Within PBE+D4, a nanosheet of InSe is found to have a conduction band minimum below the vacuum level of 4.4 eV.